According to r2SCAN+rVV10//rev-vdW-DF2, the reaction CH3CH* + O* → CH3C* + OH* on W(110) (remark: not checked against measurements) has a reaction energy for separately adsorbed reactants and products of 0.34 eV.
At the HSE06 ΔSCF level, an N atom (bonded to 1 B at 1.53 Å and 2 Si at 1.70 to 1.72 Å; bonded to the added B; 2.1 Å into the amorphous Si4O5N2 from the interface) at a Si dangling bond (backed by two N and one O) with B in place of the Si (charge 0; 1.6 Å into the amorphous Si4O5N2 from the interface) in a stack of Si4O5N2/Si(001) (remark: atoms' shifts narrowly missed their lab check; one small model of the interface) shows a N 1s core-level shift relative to the same atom in the defect-free structure of -0.04 eV.
According to r2SCAN meta-GGA, an O atom (bonded to 2 In and 1 Ga; 3.36 Å from the defect) at interstitial H (charge +1; as a hydroxyl; nearest metals Ga at 2.2 Å, Ga at 2.5 Å, Ga at 2.7 Å, In at 2.8 Å and Ga at 3.3 Å) in amorphous In-Ga-Zn oxide (In:Ga:Zn = 2:2:1) (remark: such values missed their lab check; a learned potential made the glass) has a ¹⁷O quadrupole coupling constant (C_Q) of 5.40 MHz and a ηQ of 0.73.
According to r2SCAN meta-GGA, heavily Ge-doped GaN (P6₃mc) at a doping level of 6.1×10²⁰ cm⁻³ (1.39% of Ga replaced) (periodic dopants in charge state q = 0, undoped lattice parameters from r2SCAN, w/o SOC) (remark: the same calculation in HSE06 missed its lab check) has a Fermi level position with respect to the valence band edge (EF − Ev) of 3.259 eV, a blue shift of the absorption edge of 1.053 eV, an optical effective mass of electrons m*_opt of 0.371 mₑ and a bare plasma energy of 1.51 eV.